Calculated properties

HfSiS(001) [P4/nmm]/Cs$_{2}$TeCl$_{6}$(100) [Fm-3m] junction, coincidence cell 3 / r2SCAN+rVV10 / shortest interfacial contact distance: 3.02 Å / interfacial dipole energy: 1.53 eV
P42/mnm V8N(100) on R-3m Ba2NF(10-14) / r2SCAN+rVV10 / shortest interfacial contact distance: 1.79 Å / interfacial dipole energy: 3.84 eV
FeAl$_{6}$(100) [Cmcm]/CdCN$_{2}$(01-12) [R-3m] junction / r2SCAN+rVV10 / shortest interfacial contact distance: 1.88 Å / interfacial dipole energy: 0.0611 eV
Au(111) [Fm-3m]/As$_{2}$O$_{5}$(110) [P2$_{1}$2$_{1}$2$_{1}$] junction, coincidence cell 2 / r2SCAN+rVV10 / shortest interfacial contact distance: 2.35 Å / interfacial dipole energy: -1.37 eV
Ag(110) [Fm-3m]/MoTe$_{2}$(0001) [P6$_{3}$/mmc] junction, coincidence cell 2 / r2SCAN+rVV10 / shortest interfacial contact distance: 2.76 Å / interfacial dipole energy: 0.0692 eV
C(111) [Fd-3m]/B$_{2}$O$_{3}$(10-11) [P3$_{1}$21] junction, coincidence cell 2 / r2SCAN+rVV10 / shortest interfacial contact distance: 1.41 Å
P6/mmm YSi2(10-11) on Pca21 ZrO2(100) / r2SCAN+rVV10 / shortest interfacial contact distance: 1.69 Å / interfacial dipole energy: -0.0591 eV
P21/c MoO2(10-1) on R-3m KErS2(10-14) / r2SCAN+rVV10 / shortest interfacial contact distance: 2.29 Å / interfacial dipole energy: 1.81 eV